DFT results

Crystal; Symmetry; Theory; Remark; Formation energy referenced to the Fm3̄m phases of Zn₂Si and Pb₂Si [meV per atom]
ZnPb₃Si₂; Pn3̄m; r²SCAN; doubtful: the cell and its end members may not have kept one structure; 151.3